Simulation summary

Within MACE-MPA-0 (machine-learned potential), a neutral Sc vacancy defect (site 2 of 2) in ordered In0.25Ga0.25Sc0.5N in P3m1 (32-atom simulation cell, with respect to the elemental phases) is found to have a formation energy of 7.2 eV.
Within HSE06@PBE, Mg2AlTaO6 in Fm-3m is found to have a calculated VBM–CBM gap of 3.1 eV.
Within GGA-PBEsol, ZrO2(100) surface in Pca21 (7.9-Å-thick slab) is found to have a ⟨dNN⟩ of 2.013 Å, a slab thickness between the outermost nuclei of 7.145 Å and a closest atom–atom distance of 2.007 Å.
hexagonal Li3Sb was studied in GGA-PBEsol, where its lattice parameter along the a axis equals 4.654 Å, its unit-cell parameter c equals 8.278 Å, its density equals 3.050 g/cm3, its ⟨dNN⟩ equals 2.688 Å and its average nearest-neighbor distance around Sb (CN = 11) equals 2.880 Å. Experimentally, it has a = 4.71 Å (Na3As type, high-temperature phase) and a density of 2.98 g/cm³ (α, X-ray density).